Computed values

| Crystal | Space group | System | expt. | Theory | Remark | Result |
|---|---|---|---|---|---|---|
| Mn$_2$SbPSe$_6$ | R3 | two-dimensional (2D) nanosheet, 2-layer stack | - | r2SCAN+rVV10 | - | calculated band gap E$_g$ 0.00 eV |
| GaNbO4 | C2/m | (110) surface, 7.2 Å film | - | PBEsol | - | γ$_{surf}$ 0.63 J/m^2 |
| β-PtI2 | P21/c | (010) surface, 17.0 Å film | - | RPBE | doubtful: it includes the strain energy of another functional's geometry | γ$_{surf}$ 0.29 J/m^2 |
| CaZn$_3$Se$_4$(010) surface | Amm2 | film thickness 10.1 Å | - | PBE | - | work function Φ 4.66 eV |
| orthorhombic tin selenide | Pnma | - | formation enthalpy -88.7 kJ/mol (298.15 K) | r2SCAN+rVV10 | - | formation enthalpy -0.47 eV atom⁻¹ |
| MnNi$_2$Ge$_2$(001) surface | Cmcm | film thickness 14.9 Å | - | PBEsol | - | work function Φ 4.80 eV |
| ordered InP$_{0.4}$As$_{0.6}$ | Imm2 | - | - | PET-OMat-S (machine-learned potential) | - | bulk modulus B 52 GPa |
| beta1-NiZn | P4/mmm | (110) surface, 5.7 Å film | - | RPBE | doubtful: it includes the strain energy of another functional's geometry | γ$_{surf}$ 1.29 J/m^2 |
| MgCdTe2 | R3m | (11-20) surface, 11.6 Å film | - | PBE | - | calculated E$_g$^dir 1.730 eV |
| sodium thallide (NaTl) | Fd$\bar{3}$m | (001) surface, film thickness 7.5 Å | - | PBEsol | - | γ$_{surf}$ 0.44 J/m^2 |
| AuCuSn$_8$(010) surface | C222 | film thickness 11.6 Å | - | r2SCAN | - | work function Φ 4.12 eV |
| HfTi2C3 | Immm | - | - | SevenNet-0 (machine-learned potential) | - | volume 11.1 Å³ per atom |
| hexagonal diamond Si | P63/mmc | (0001) surface, 15.9 Å film, hydrogen-capped | bulk Si (Fd-3m): smallest direct gap 3.48 eV | GLLB-SC | - | calculated E$_g$^dir 1.837 eV |
| ScCu$_2$N$_2$I | P$\bar{6}$m2 | - | - | PBEsol | - | electronic density of states near the Fermi level (within about 0.4 eV) 0.723 states/eV per atom |
| ordered Ge$_{0.875}$Si$_{0.125}$ | P3m1 | Si-site B (BSi), 1-in-4 replacement | - | PET-OMat-S (machine-learned potential) | - | substitution energy 1.00 eV |
| YRu2Si2 | I4/mmm | - | - | PBEsol | - | formation enthalpy -0.92 eV atom⁻¹ |
| thortveitite-type indium disilicate(110) surface | - | film thickness 15.6 Å | - | HSE06@PBE | - | VBM depth below vacuum 8.67 eV |
| GeSiCSn | R3m | N substituting for C, 1 in 7 | - | PBE | - | a 3.788 angstrom; cell parameter along the c axis 18.48 angstrom; ⟨d$_{NN}$⟩ at the dopant site 1.831 angstrom; change in cell volume per atom 0.548 % |
| PtPdSi$_2$(010) surface | P2$_1$/m | film thickness 3.6 Å | - | PBE | - | electronic density of states near the Fermi level (within about 0.2 eV) 0.624 states/eV per atom |
| CuAl$_7$ | P2/m | neutral interstitial C (C$_{i}$), Al-rich limit, 32-atom supercell | - | PET-MAD-S 1.6 (machine-learned potential) | - | formation enthalpy 1.41 eV |
| CoP3 | Im-3 | - | - | PBEsol | doubtful | electronic density of states near the Fermi level (within about 0.4 eV) 0.046 states/eV per atom |
| Cd$_5$HgS$_3$TeSe$_2$ | Pm | - | - | PBE+rVV10L | doubtful: it includes the strain energy of another functional's geometry | formation enthalpy -0.49 eV atom⁻¹ |
| ordered HgS$_{0.5}$Se$_{0.5}$(010) surface | Cm | film thickness 8.5 Å | - | PBEsol | - | VBM depth below vacuum 5.55 eV |
| In4AlGa3S4Se4 | Pm | - | - | PBE+D3(BJ) | - | harmonic mean of the directional hole effective masses 0.272 m₀; mixing energy relative to InGaSSe and InAlSSe in the Pm structure -4.417 meV/atom |